CsMgI<sub>3</sub> [Pm-3m, cubic] / rev-vdW-DF2 / formation energy from the elements -1.27 eV per atom